Simulation summary

compound, symmetry, system, method, remark, average ε∞, zero-frequency electronic refractive index (directional average)
La6MoO12, #148, +1.5% (10-10) biaxial strain, r²SCAN+D3(BJ), -, 4.550, 2.133
Ag2B2SeTe3, C2, -1.5% biaxial strain in the (001) plane, r2SCAN meta-GGA, doubtful, 9.906, 3.147
AgAlSiTe3Se, #1, -, DFT (PBEsol), -, 9.939, 3.153
K2I3Br, #12, -, DFT (PBEsol), -, 3.429, 1.852